Simulation summary

Q: What does r²SCAN give for a defect pair of sulfur on the nitrogen site and fluorine in an interstitial position in gallium nitride (charge 0, Cs symmetry, local vibrational mode: the 6th highest of 7, in a phonon gap) (remark: its lab check passed, but had no case like this)?
A: The harmonic isotope shift for ³²S → ³⁴S at an S atom 2.35 Å from the defect's F is -2.6 cm-1.